First-principles data

With DFT-PBEsol, we obtain for the (001) surface plane of Ni (thickness t = 6.9 Å) a mean distance to the nearest neighbour of 2.407 Å, a distance between the film's outermost nuclei of 5.100 Å and a shortest distance between two atoms of 2.407 Å.

Calculations on the (110) surface plane of CsCl-type MgRh (thickness t = 11.0 Å) with DFT-PBE yield a mean distance to the nearest neighbour of 2.674 Å, a distance between the film's outermost nuclei of 8.939 Å and a shortest distance between two atoms of 2.635 Å.

With DFT-PBEsol, we obtain for the (11-20) surface plane of magnesium zinc telluride MgZnTe2 (#160) (thickness t = 4.4 Å) a mean distance to the nearest neighbour of 2.599 Å, a distance between the film's outermost nuclei of 2.868 Å and a shortest distance between two atoms of 2.552 Å.

With DFT-PBEsol, we obtain for the (100) surface plane of titanium nickel germanide TiNiGe2 (#31) (thickness t = 7.7 Å) a mean distance to the nearest neighbour of 2.451 Å, a distance between the film's outermost nuclei of 6.165 Å and a shortest distance between two atoms of 2.341 Å.

Calculations on a 2D form of indium gallium sulfide InGaS2 (#160) (N = 3 layers) with PBE+D3(BJ) yield a mean distance to the nearest neighbour of 2.446 Å, a height between the outermost atoms of 20.70 Å and a mean spacing of the layers of 7.881 Å.

With DFT-PBEsol, we obtain for the (11-20) surface plane of FeCoNi intermetallic (#156) (thickness t = 6.1 Å) a mean distance to the nearest neighbour of 2.366 Å, a distance between the film's outermost nuclei of 4.931 Å and a shortest distance between two atoms of 2.310 Å.

With DFT-PBE, we obtain for the (11-20) surface plane of tungsten molybdenum carbide WMoC (#160) (thickness t = 4.5 Å) a mean distance to the nearest neighbour of 2.022 Å, a distance between the film's outermost nuclei of 3.172 Å and a shortest distance between two atoms of 1.952 Å.

With DFT-PBEsol, we obtain for the (001) surface plane of ruthenium nickel silicide RuNiSi2 (#4) (thickness t = 9.1 Å) a mean distance to the nearest neighbour of 2.357 Å, a distance between the film's outermost nuclei of 7.551 Å and a shortest distance between two atoms of 2.336 Å.